Ti2V3C5 (space group C2/m); anisotropic Eliashberg theory in r2SCAN; r2SCAN superconducting critical temperature from the anisotropic Eliashberg equations with any spin–orbit coupling (SOC) correction applied 6.7 K
hexagonal CaMgB4 (space group P6/mmm, #191), spin-orbit: if heavy; anisotropic Eliashberg theory in r2SCAN; r2SCAN superconducting critical temperature from the anisotropic Eliashberg equations with any spin–orbit coupling (SOC) correction applied 51.3 K
cubic perovskite BaNbO3 (space group Pm-3m), spin-orbit: if heavy; anisotropic Eliashberg theory in r2SCAN; r2SCAN superconducting critical temperature from the anisotropic Eliashberg equations with any spin–orbit coupling (SOC) correction applied 0.0 K
tetragonal LiInGa2 (space group P4/mmm, #123), spin-orbit: if heavy; anisotropic Eliashberg theory in r2SCAN; r2SCAN superconducting critical temperature from the anisotropic Eliashberg equations with any spin–orbit coupling (SOC) correction applied 5.1 K
C54 TiSi2 (space group Fddd, #70), spin-orbit: if heavy; anisotropic Eliashberg theory in r2SCAN; r2SCAN superconducting critical temperature from the anisotropic Eliashberg equations with any spin–orbit coupling (SOC) correction applied 0.0 K
rhombohedral Zr8Tc (space group R-3, #148), spin-orbit: if heavy; anisotropic Eliashberg theory in r2SCAN; r2SCAN superconducting critical temperature from the anisotropic Eliashberg equations with any spin–orbit coupling (SOC) correction applied 10.8 K
ZrNb2C3 (space group C2/m); anisotropic Eliashberg theory in r2SCAN; r2SCAN superconducting critical temperature from the anisotropic Eliashberg equations with any spin–orbit coupling (SOC) correction applied 8.5 K
cubic AgGaAl (space group F-43m, #216), spin-orbit: if heavy; anisotropic Eliashberg theory in r2SCAN; r2SCAN superconducting critical temperature from the anisotropic Eliashberg equations with any spin–orbit coupling (SOC) correction applied 2.4 K
orthorhombic ScTi4N5 (space group Immm, #71); anisotropic Eliashberg theory in r2SCAN; r2SCAN superconducting critical temperature from the anisotropic Eliashberg equations with any spin–orbit coupling (SOC) correction applied 8.9 K
tetragonal Li2CuAlSi2 (space group P-4m2, #115), spin-orbit: if heavy; anisotropic Eliashberg theory in r2SCAN; r2SCAN superconducting critical temperature from the anisotropic Eliashberg equations with any spin–orbit coupling (SOC) correction applied 0.1 K
LiAgGe (space group P63/mmc), spin-orbit: if heavy; anisotropic Eliashberg theory in r2SCAN; r2SCAN superconducting critical temperature from the anisotropic Eliashberg equations with any spin–orbit coupling (SOC) correction applied 3.5 K
hexagonal V3B7 (space group P6/m, #175), spin-orbit: if heavy; anisotropic Eliashberg theory in r2SCAN; r2SCAN superconducting critical temperature from the anisotropic Eliashberg equations with any spin–orbit coupling (SOC) correction applied 0.0 K
rhombohedral Mg3B2 (space group R-3m, #166), spin-orbit: if heavy; anisotropic Eliashberg theory in r2SCAN; r2SCAN superconducting critical temperature from the anisotropic Eliashberg equations with any spin–orbit coupling (SOC) correction applied 14.1 K
hexagonal KMgB4 (space group P6/mmm, #191), spin-orbit: if heavy; anisotropic Eliashberg theory in r2SCAN; r2SCAN superconducting critical temperature from the anisotropic Eliashberg equations with any spin–orbit coupling (SOC) correction applied 50.2 K
monoclinic Ti2NbC2 (space group C2/c, #15); anisotropic Eliashberg theory in r2SCAN; r2SCAN superconducting critical temperature from the anisotropic Eliashberg equations with any spin–orbit coupling (SOC) correction applied 1.0 K
trigonal Ti2Nb2C3Cl2 (space group P-3m1, #164), spin-orbit: if heavy; anisotropic Eliashberg theory in r2SCAN; r2SCAN superconducting critical temperature from the anisotropic Eliashberg equations with any spin–orbit coupling (SOC) correction applied 8.7 K
hexagonal Ti5ON4 (space group P6_3/mmc, #194); anisotropic Eliashberg theory in r2SCAN; r2SCAN superconducting critical temperature from the anisotropic Eliashberg equations with any spin–orbit coupling (SOC) correction applied 13.0 K
tetragonal LiCu5AgBe3 (space group P4mm, #99), spin-orbit: if heavy; anisotropic Eliashberg theory in r2SCAN; r2SCAN superconducting critical temperature from the anisotropic Eliashberg equations with any spin–orbit coupling (SOC) correction applied 0.0 K
orthorhombic LaNi5Ge2 (space group Immm, #71); anisotropic Eliashberg theory in r2SCAN; r2SCAN superconducting critical temperature from the anisotropic Eliashberg equations with any spin–orbit coupling (SOC) correction applied 0.0 K
orthorhombic CaGe (space group Cmcm, #63), spin-orbit: if heavy; anisotropic Eliashberg theory in r2SCAN; r2SCAN superconducting critical temperature from the anisotropic Eliashberg equations with any spin–orbit coupling (SOC) correction applied 0.0 K
hexagonal V4SiC3 (space group P6_3/mmc, #194); anisotropic Eliashberg theory in r2SCAN; r2SCAN superconducting critical temperature from the anisotropic Eliashberg equations with any spin–orbit coupling (SOC) correction applied 14.8 K
T1-Mo5Si3, spin-orbit: if heavy; anisotropic Eliashberg theory in r2SCAN; r2SCAN superconducting critical temperature from the anisotropic Eliashberg equations with any spin–orbit coupling (SOC) correction applied 1.5 K
rock-salt ScS (space group Fm-3m), spin-orbit: if heavy; anisotropic Eliashberg theory in r2SCAN; r2SCAN superconducting critical temperature from the anisotropic Eliashberg equations with any spin–orbit coupling (SOC) correction applied 8.8 K
tetragonal CaZr2MoIn2 (space group P4/mmm, #123), spin-orbit: if heavy; anisotropic Eliashberg theory in r2SCAN; r2SCAN superconducting critical temperature from the anisotropic Eliashberg equations with any spin–orbit coupling (SOC) correction applied 1.6 K